- a-SiO₂ terminated by OH at an areal density of 4.1 nm⁻², band of the Si-O stretch of OH bonded to Hf and Si (one mode per cell) at the reacting site before the step O-H* + O-HfCl3* → (O)2HfCl2* + HCl (earlier: HfCl4 binds at O-H and loses Cl as HCl), cell area 1.5 nm²: r2SCAN+rVV10 (remark: one small patch, and a learned potential made the glass) weight of the assigned motion in the band 76 %
- clean (110) surface of molybdenum, band of the rock of CH3 bonded to N (mixed with the antisymmetric N-C stretch of CH3 bonded to N; the 4th highest in wavenumber of 4 such; one mode per cell) at the reacting site before the step NMe2* → NMe* + CH3* (earlier: NMe2 is adsorbed alone), cell area 1.1 nm²: r2SCAN+rVV10 weight of the assigned motion in the band 45 %